1. rhombohedral Pb$_2$CdSn$_2$S$_5$ (lead cadmium tin sulfide) [R-3m, no. 166], -0.75% (0001) biaxial strain: r2SCANh mean atomic volume 24.3 A^3/atom
2. AuZn5 [P-62m], at 7.5 GPa: PET-OMAD-S (machine-learned potential) lowest optical-branch frequency at the BZ center (negative for an imaginary mode) 93.92 cm-1
3. orthorhombic HfTa$_3$CN$_3$ [Amm2, no. 38]: SevenNet-l3i5 (machine-learned potential) E$_{form}$ -1.10 eV/atom
4. orthorhombic InGa$_2$Al$_2$P$_5$ (indium gallium aluminum phosphide) [Imm2, no. 44]: r2SCAN E$_{form}$ -0.57 eV/atom
5. cubic KTaO$_3$ (potassium tantalum oxide) [Pm-3m, no. 221], P4mm symmetry prior to optimization: HSE06+BSE BSE refractive index at 589 nm 2.417; vs measured: refractive index 2.216 (single crystal)
6. rhombohedral Mg$_2$AsSbO$_6$ [R-3, no. 148]: EV93 mean clamped-ion dielectric constant 4.868, directionally averaged long-wavelength refractive index 2.206, birefringence Δn (n$_e$ − n$_o$) 0.210
7. Rb2KTlBr4 [P2/m]: HSE06 mean atomic volume 40.1 A^3/atom
8. SnGe3 [R-3m], +3% uniaxial strain along [11-20], other dimensions held: HSE06 electronic density of states near the Fermi level (within about 0.2 eV) 0.030 states/eV per atom, energy relative to the unstrained structure 8.325 meV/atom, uniaxial stress σ (positive in tension) 3.357 GPa
9. rhombohedral Si$_3$Ge$_3$N$_8$ [R-3m, no. 166]: HISS+SOC (remark: without LO-TO splitting) highest Γ-point phonon frequency 993 cm-1
10. Ruddlesden-Popper Ba2SnO4 [I4/mmm], -0.5% uniaxial strain along [001]: G0W0+BSE BSE refractive index at 589 nm 2.079
11. tetragonal Hf$_2$AuAg$_3$ intermetallic [P4mm, no. 99]: r2SCAN mean atomic volume 18.4 A^3/atom
12. rhombohedral Sn$_2$GeSi [R3m, no. 160]: TASK hole effective mass m$_h$* harmonically averaged over directions 0.063 m₀
13. cubic Li$_2$PtSn intermetallic [F-43m, no. 216]: PBEsol electronic density of states near the Fermi level (within about 0.2 eV) 0.330 states/eV per atom, average Fermi velocity 9.603 10⁵ m/s, ħω_p (directional average) 7.224 eV, ρ$_{0λ}$ averaged over transport directions 9.241 10⁻¹⁶ Ω m²
14. CuAu-ordered GaAlN$_2$, +3.38% [100]/[001] shear strain: r2SCAN avg. NN distance r$_{NN}$ 1.897 Å, min. Ga–1NN distance 1.938 Å, maximum first-shell bond length around gallium 1.966 Å
15. tetragonal La$_2$Mn$_2$O$_3$Te$_2$ [I4/mmm, no. 139]: r2SCAN maximum site-projected spin moment 4.109 μB
16. Ba3Sn2PbO9 [P-3m1]: HSE06 E$_{form}$ -2.06 eV/atom